At the r2SCAN+U level, LiZnGaF6 (P-31c) shows a density of 4.61 g cm⁻³.

At the r²SCAN level, cuprite-type aurous oxide shows a density of 12.88 g cm⁻³ and a cohesive energy of the solid of 3.17 eV per atom.

At the r²SCAN level, half-Heusler LiMgSb (F4̄3m) shows a density of 3.52 g cm⁻³, a decomposition energy (negative if stable) of 215 meV atom⁻¹ and a cohesive energy of the solid of 2.43 eV per atom.

According to r2SCAN+rVV10, tetragonal ordered Cs₀.₅Li₀.₅Cl (P4̄m2) has a density of 3.24 g cm⁻³, a decomposition energy (negative if stable) of 25 meV atom⁻¹ and a cohesive energy of the solid of 3.47 eV per atom.

At the r²SCAN level, rhombohedral ThNbN₃ (R3c) shows a density of 9.09 g cm⁻³ and a cohesive energy of the solid of 6.94 eV per atom.

According to r2SCAN+rVV10, trigonal Li₃Gd₅Pt₃Te₉ (P31m) has a density of 7.50 g cm⁻³, a decomposition energy (negative if stable) of 78 meV atom⁻¹ and a cohesive energy of the solid of 4.63 eV per atom.

According to r²SCAN, tetragonal YbCu₂Si₂ (I4/mmm) has a density of 7.63 g cm⁻³, a cohesive energy of the solid of 4.37 eV per atom and a density of states at the Fermi level of 0.52 per eV per atom.

At the r2SCAN+rVV10 level, cubic Cs₂TlScBr₆ (Fm3̄m) shows a density of 4.37 g cm⁻³, a decomposition energy (negative if stable) of 33 meV atom⁻¹ and a cohesive energy of the solid of 3.52 eV per atom.

When Cs2NaLaCl6 (elpasolite, Fm-3m) is measured, the density is 3.26 g/cm³ (single crystal, Ce-doped). At the r²SCAN level, elpasolite Cs2NaLaCl6 (Fm-3m) shows a density of 3.19 g cm⁻³, a decomposition energy (negative if stable) of 11 meV atom⁻¹ and a cohesive energy of the solid of 3.89 eV per atom.

At the r²SCAN level, tetragonal Li₅CuS₃ (I4̄m2) shows a density of 2.41 g cm⁻³, a decomposition energy (negative if stable) of 13 meV atom⁻¹ and a cohesive energy of the solid of 3.57 eV per atom.

At the r²SCAN level, monoclinic ordered Cs₀.₅K₀.₅Si (C2/c) shows a density of 2.57 g cm⁻³, a decomposition energy (negative if stable) of 18 meV atom⁻¹ and a cohesive energy of the solid of 2.85 eV per atom.

At the r²SCAN level, triclinic RuP₃ (P1̄) shows a density of 5.26 g cm⁻³, a decomposition energy (negative if stable) of 179 meV atom⁻¹, a cohesive energy of the solid of 4.54 eV per atom and a density of states at the Fermi level of 0.18 per eV per atom.